Within transition-state theory on optB88-vdW//r²SCAN+rVV10, the reaction HfCp(NMe2)3 → Hf(NMe2)3* + C5H5* (HfCp(NMe2)3 = (cyclopentadienyl)tris(dimethylamido)hafnium) on clean Cu(100) surface (1.01 nm² cell, gas at 10 Pa) (remark: r2SCAN+rVV10 missed its lab check on sticking probabilities; a higher saddle may lie on the way; crowded by its periodic images; the adsorbed molecule has a nearly broken bond; the product can fall back, so it assumes a further step that takes 1 s; with estimated vibrations) is found to have a log10 of the net turnover frequency in s⁻¹ at 150 °C, neglecting competing reactions of 1.3, a log10 of the net turnover frequency in s⁻¹ at 250 °C, neglecting competing reactions of -0.2, a log10 of the net turnover frequency in s⁻¹ at 350 °C, neglecting competing reactions of -2.8 and a log10 of the net turnover frequency in s⁻¹ at 450 °C, neglecting competing reactions of -4.8.
Within transition-state theory on HSE06-D3(BJ)//r²SCAN+rVV10, the reaction Hf(NEtMe)4 → HfC12H32N4(H)* (in which the surface's O-H bond parts, with what it took from the surface in brackets; Hf(NEtMe)4 = tetrakis(ethylmethylamido)hafnium) at a full inhibitor layer of aniline (bound by aniline + OH* → C6H6N* + H2O; 4.2 per nm²) on amorphous HfO₂ surface with an OH density of 6.7 nm⁻² (1.19 nm² cell, gas at 10 Pa) (remark: not checked against measurements; a product has no bond to the surface, and might desorb; a surface atom is drawn up, over an unknown barrier; an unconfirmed saddle; crowded by its periodic images; one patch of a glass that a learned potential made; the product can fall back, so it assumes a further step that takes 1 s; with estimated vibrations) is found to have a log10 of the net turnover frequency in s⁻¹ at 150 °C, neglecting competing reactions of -30.9, a log10 of the net turnover frequency in s⁻¹ at 250 °C, neglecting competing reactions of -28.5 and a log10 of the net turnover frequency in s⁻¹ at 350 °C, neglecting competing reactions of -26.9.
Within transition-state theory on r²SCAN+rVV10, the reaction PhPO3H2 → C6H6O3P* + H* (by O-H scission, opening one of the surface's Si-O bonds; PhPO3H2 = phenylphosphonic acid) on methylated amorphous SiO₂ with 2.8 Si-CH₃/nm² and 1.4 OH/nm² (model of SiOCH) (1.45 nm² cell, gas at 10 Pa) (remark: this method missed its lab check on sticking probabilities; a lower path may exist; one patch of a glass that a learned potential made; the product can fall back, so it assumes a further step that takes 1 s; the slab may have a lower form; with estimated vibrations) is found to have a log10 of the net turnover frequency in s⁻¹ at 150 °C, neglecting competing reactions of -10.3, a log10 of the net turnover frequency in s⁻¹ at 250 °C, neglecting competing reactions of -10.5, a log10 of the net turnover frequency in s⁻¹ at 350 °C, neglecting competing reactions of -11.4 and a log10 of the net turnover frequency in s⁻¹ at 450 °C, neglecting competing reactions of -12.0.
Within transition-state theory on optB88-vdW//r²SCAN+rVV10, the reaction Mo(CO)6 → Mo(CO)5* + CO* at a full inhibitor layer of bis(dimethylamino)dimethylsilane (bound by SiMe2(NMe2)2 → SiC4H12N* + C2H6N*; 1.1 per nm²), less one molecule per cell, on clean TiN(100) surface (1.78 nm² cell, gas at 10 Pa) (remark: not checked against measurements; from a constrained structure, not a true saddle; its electronic state is in doubt; the product can fall back, so it assumes a further step that takes 1 s; with estimated vibrations) is found to have a log10 of the net turnover frequency in s⁻¹ at 150 °C, neglecting competing reactions of 4.1, a log10 of the net turnover frequency in s⁻¹ at 250 °C, neglecting competing reactions of 3.6 and a log10 of the net turnover frequency in s⁻¹ at 350 °C, neglecting competing reactions of 1.0.
The reaction [C6H5N]H* + Ru(EtCp)2 → [C6H5N]Ru(EtCp)* + EtCpH (Ru(EtCp)2 = bis(ethylcyclopentadienyl)ruthenium) at a full inhibitor layer of aniline (bound by aniline → C6H6N* + ½ H2; 2.7 per nm²) on clean W(110) surface (1.48 nm² cell, gas at 10 Pa) was studied in transition-state theory on r²SCAN+rVV10 (remark: not checked against measurements; an upper limit; assumes that the by-product leaves freely; the final products' energy is unknown; with estimated vibrations), where its log10 of the net turnover frequency in s⁻¹ at 150 °C, neglecting competing reactions equals -29.2, its log10 of the net turnover frequency in s⁻¹ at 250 °C, neglecting competing reactions equals -24.0 and its log10 of the net turnover frequency in s⁻¹ at 350 °C, neglecting competing reactions equals -20.4.
The reaction Ru(EtCp)2 → C14H17Ru* + H* (by C-H scission; Ru(EtCp)2 = bis(ethylcyclopentadienyl)ruthenium) at a full inhibitor layer of (diethylamino)trimethylsilane (bound by SiMe3(NEt2) → SiC7H18N* + ½ H2; 1.9 per nm²) on clean Ru(0001) surface (1.57 nm² cell, gas at 10 Pa) was studied in transition-state theory on optB88-vdW//r²SCAN+rVV10 (remark: not checked against measurements; assumes that the H is carried off; the inhibitors move aside, over an unknown barrier; with estimated vibrations), where its log10 of the net turnover frequency in s⁻¹ at 150 °C, neglecting competing reactions equals -4.4, its log10 of the net turnover frequency in s⁻¹ at 250 °C, neglecting competing reactions equals -3.9 and its log10 of the net turnover frequency in s⁻¹ at 350 °C, neglecting competing reactions equals -3.5.